Computed values

## Ga13Se87 glass
r2SCAN with HSE06's shift results
remark: a learned potential made the glass
RI at 1550 nm: 2.690

## amorphous Ge50Sb13Sn6S31
r2SCAN with HSE06's shift results
remark: a learned potential made the glass
RI at 1550 nm: 4.431